Simulation summary

According to PET-OMat-S (machine-learned potential), Gd₂MoO₂ [I4/mmm, tetragonal] (remark: without LO-TO splitting) has a highest zone-center phonon of 464 cm⁻¹.
According to MACE-MPA-0 (machine-learned potential), Sr₅Bi₂OSe [P4/mmm, tetragonal] (remark: without LO-TO splitting) has a highest zone-center phonon of 270 cm⁻¹.
According to PET-OMat-S (machine-learned potential), SnZn₄Se₅ [I4/mmm, tetragonal] (remark: without LO-TO splitting) has a highest zone-center phonon of 173 cm⁻¹.
According to MACE-MPA-0 (machine-learned potential), Ti₅Ge₃C [P6₃/mcm, hexagonal] (remark: without LO-TO splitting) has a highest zone-center phonon of 617 cm⁻¹.
According to vdW-DF2, B2 plutonium selenide (remark: without LO-TO splitting) has a highest zone-center phonon of 88 cm⁻¹.
According to MACE-MPA-0 (machine-learned potential), Y3Ni4Pb4 [Immm] (remark: without LO-TO splitting) has a highest zone-center phonon of 178 cm⁻¹.
According to PET-MAD-S 1.6 (machine-learned potential), BaAlSiF [P4/nmm, tetragonal] (remark: without LO-TO splitting) has a highest zone-center phonon of 402 cm⁻¹.
According to r2SCAN+D3(BJ), C4H10Se [P21] (remark: without LO-TO splitting) has a highest zone-center phonon of 3113 cm⁻¹.
At the DFT-PBEsol level, Sr2Co3Sb4 [P-4m2] (remark: without LO-TO splitting) shows a highest zone-center phonon of 280 cm⁻¹.
At the MACE-MPA-0+D3(BJ) (machine-learned potential) level, KTlC₂O₆ [R3̄, rhombohedral] (remark: without LO-TO splitting) shows a highest zone-center phonon of 1321 cm⁻¹.
At the DFT-PBEsol level, ZrGaNi6 [P4/mmm] (remark: without LO-TO splitting) shows a highest zone-center phonon of 270 cm⁻¹.
At the SevenNet-0 (machine-learned potential) level, MgTi₃Cu₄ [R3̄m, rhombohedral] (remark: without LO-TO splitting) shows a highest zone-center phonon of 244 cm⁻¹.
According to PET-OMat-S+D3(BJ) (machine-learned potential), HgZn₃Se₂Te₂ [Pmm2, orthorhombic] (remark: without LO-TO splitting) has a highest zone-center phonon of 208 cm⁻¹.
According to DFT-HSE06, Pt₂Pb₃ [P3̄m1, trigonal] (remark: without LO-TO splitting) has a highest zone-center phonon of 119 cm⁻¹.
According to PET-OMat-S (machine-learned potential), Sc2PtAl4Ge2 [I4/mmm] (remark: without LO-TO splitting) has a highest zone-center phonon of 346 cm⁻¹.
At the DFT-r2SCAN level, WMnFeAl [F4̄3m, cubic] (remark: without LO-TO splitting) shows a highest zone-center phonon of 364 cm⁻¹.